{"formula": "LiAlZr2O6", "sg": "P4/mmm", "xc": "rigid-ion Morse (force field)", "mean atomic volume [Å^3/atom]": 13.5}
{"formula": "KLaZr2O6", "sg": "I-42m", "case": "(001) in-plane biaxial strain of +0.8%", "xc": "PET-MAD-S 1.6 (machine-learned potential)", "mean atomic volume [Å^3/atom]": 14.0}
{"formula": "ZrTaC2", "sg": "R-3m", "case": "uniaxially strained by -2% along [0001]", "xc": "MACE-MPA-0 (machine-learned potential)", "mean atomic volume [Å^3/atom]": 11.9}
{"formula": "K5Cl4Br", "sg": "R-3m", "xc": "PBE", "mean atomic volume [Å^3/atom]": 33.8}
{"formula": "dinickel germanide", "sg": "P6_3/mmc", "xc": "PBEsol", "mean atomic volume [Å^3/atom]": 11.6}
{"formula": "Cd2MgSe3", "sg": "I-4m2", "xc": "PBE", "mean atomic volume [Å^3/atom]": 28.6}
{"formula": "Hf4ZrN5", "sg": "I4/m", "case": "(001) in-plane biaxial strain of +1.6%", "xc": "PBEsol", "mean atomic volume [Å^3/atom]": 11.7}
{"formula": "NbW3S8", "sg": "Pmm2", "case": "-2.4% uniaxial strain along [001]", "xc": "PBE+D3(BJ)", "mean atomic volume [Å^3/atom]": 17.3}